DFT results

When C on O's site next to interstitial Li in alpha-quartz SiO2 (P3221) (net spin 1 μB at charge 0 and 0 μB at charge -1) is calculated with DFT-HSE06 (remark: such barriers missed their lab check, and real ones can be far lower), the classical capture barrier from the configuration-coordinate curves (electron capture at charge 0) is 1.03 eV, the Marcus capture barrier (electron capture at charge 0) is 1.07 eV and the Marcus capture barrier (hole capture at charge -1) is 2.00 eV. We ran HSE06 ΔSCF on r²SCAN+rVV10 geometries on a C atom (in C6H14N; bonded to H, N and 2 C; one of 2 alike) of the adsorbed product of the step SiH3(NiPr2) → SiH3* + NiPr2* on bare rutile TiO2(110) (coverage 0.87 per nm²) (remark: not checked against measurements; the product may have lower forms) and found that its core-level C 1s binding-energy shift (relative to C bonded to H, N and 2 C in gaseous SiH3(NiPr2)) is -0.11 eV. When the reaction [CH3][N]1[SiH]2[N]([CH3])[C]12[CH3]* → cyclo[C(CH3)N(CH3)SiHN(CH3)]* on Ni/Si-terminated NiSi(010) (axes b < a < c) is calculated with harmonic transition-state theory on rev-vdW-DF2 (remark: this method missed its lab check on barriers; it probably has a faster way to split; an earlier saddle may be higher; further bonds break past the saddle), the log10 of the backward rate constant in s⁻¹ (300 °C) is 12.3 and the log10 of the reaction probability per collision from the gas (300 °C) is 0.0. When a Cl atom (in Cl2In; bonded to In, and to Ta of the surface; one of 2 alike) of reacted InCl3 (split into Cl2In (on Ta) and Cl (on Ta)) on distorted, bare (100) slab of cubic TaN (surface coverage 0.65 nm⁻²) is calculated with PBEsol ΔSCF on r²SCAN+rVV10 geometries (remark: not checked against measurements; the thin slab distorts; the surface is metastable, as it has a lower form; the slab is probably too thin, so it may be 0.4 eV off; other products may be lower), the core-level Cl 2p3/2 binding-energy shift (relative to Cl bonded to In in gaseous InCl3, after adding the adsorbate-free surface's work function) is -3.74 eV. When the reaction Zn-O + H2S → Zn-SH + H-O of one molecule with one Zn-O bond in amorphous InGaZnO4 network (at one 2.06 Å bond picked as typical, with the attacked Zn bonded to 5 O, and the leaving O to 1 Ga, 1 Zn and 2 In at angles of 95°, 104° and 125° to the bond, in the product) is calculated with r²SCAN+rVV10 (remark: a learned potential made the glass; other bonds change too; the molecule falls apart with no barrier), the Bader charge of the attacked Zn is 1.25 e, the Bader charge of the leaving O is -1.30 e, the Bader charge of the molecule's S is -0.55 e and the Bader charge of the transferred H is 0.59 e. When an O atom (bonded to 3 In at 2.03 to 2.16 Å) in a-InZnO (In:Zn = 5:1) (quenched, defect-free, sample ID 7) is calculated with LAK on r²SCAN geometries (remark: such values missed their lab check; a learned potential made the glass), the quadrupole coupling C_Q of ¹⁷O is 4.71 MHz. We ran PW6B95-D3(BJ)//ωB97X-D3(BJ) on the gas-phase proton-transfer reaction WBr5 + PH3 → W(PH2)Br4 + HBr (remark: the same calculation in ωB97M-V missed its lab check on activation energies; strong spin-orbit coupling is left out) and found that its activation enthalpy at 298 K (from separated reactants, doublet path) is 58.8 kJ/mol. We ran HSE06 ΔSCF on r²SCAN geometries on the Sc–H complex (Sc_{Al}–H_{i}) in wurtzite AlN (P6_3mc, hexagonal) (charge +1, atom: Sc with 4 N at 2.03 to 2.13 Å, part of the defect) (remark: such values missed their lab check, which had only other elements) and found that its core-level Sc 2p binding-energy shift (relative to Sc on Al's site at charge 0) is 1.15 eV. When the 24 Zn atoms in amorphous multicomponent oxide with In, Ga and Zn cations in a mole ratio of 5:1:3 (quenched, defect-free, sample ID 5) is calculated with r²SCAN with semicore states (remark: such values missed their lab check; a learned potential made the glass), the mean size of the quadrupole coupling C_Q of ⁶⁷Zn (over all) is 21.0 MHz, the mean size of the quadrupole coupling C_Q of ⁶⁷Zn (over the 17 bonded to 4 O) is 21.9 MHz and the mean size of the quadrupole coupling C_Q of ⁶⁷Zn (over the 7 bonded to 5 O) is 19.0 MHz. We ran r²SCAN+rVV10 on the reaction Hf(HCOO)3* + F* → Hf vacancy + HfF(HCOO)3(g) at a top Hf atom (originally bonded to 6 F) on HfOF2 in amorphous form (in-plane supercell area: 1.39 nm2) (remark: not checked against measurements; one site of one small amorphous model) and found that its desorption energy of the etch product is 4.19 eV. When an O atom (neighbours Ga at 1.93 Å (which has 4 O), Zn at 2.02 Å (4 O), Zn at 2.02 Å (4 O), In at 2.11 Å (4 O); 3.98 Å from the defect) at an O vacancy (charge 0; the missing O was bonded to 1 In, 2 Ga and 1 Zn; nearest metals In at 1.6 Å, Ga at 2.0 Å, Zn at 2.1 Å, Ga at 2.2 Å and Zn at 3.6 Å) in amorphous multicomponent oxide with In, Ga and Zn cations in a mole ratio of 1:3:2 (convolved with a 1 eV broadening function, energies calibrated on the observed peak of ZnO) is calculated with r²SCAN with half a core hole (remark: such values missed their lab check; a learned potential made the glass), the onset of the O K-edge absorption (where the cross-section reaches 0.25 Mb) is 532.23 eV, the centroid of the O K-edge absorption (over 528 to 548 eV) is 539.10 eV, the peak energy of the O K-edge absorption (1st of 3 peaks) is 536.3 eV, the peak energy of the O K-edge absorption (2nd of 3 peaks) is 539.9 eV and the peak energy of the O K-edge absorption (3rd of 3 peaks) is 543.7 eV. We ran r²SCAN-D4/SMD//B3LYP-D4 on the aqueous-phase reaction between H2O and GeF(OH)(SiH3)2 forming GeF(OH)2(SiH3) and SiH4 (non-ionized species at 1 mol·L⁻¹ in pure water, solvent not modeled explicitly) (remark: checked against only a few measurements) and found that its Gibbs energy of reaction at 25 °C is -40.2 kJ/mol.